Simulation summary

the reaction MoO2(acac)2(g) + 2 SiH4(g) → Mo(s) + 2 Hacac(g) + 2 SiO(g) + 3 H2(g) (Hacac: acetylacetone (enol), acac: acetylacetonate) was studied in ωB97M(2) with measured sublimation enthalpies (remark: the same calculation in ωB97M-V missed its lab check), where its reaction enthalpy at 298 K equals 2.47 eV.
the reaction Ru(cymene)(tmm)(g) + 4 CH3CH2OH(g) → Ru(s) + 4 CH3CHO(g) + 7 C2H4(g) (cymene: p-cymene, tmm: trimethylenemethane) was studied in ωB97M(2) with measured sublimation enthalpies (remark: the same calculation in ωB97M-V missed its lab check), where its reaction enthalpy at 298 K equals 5.67 eV.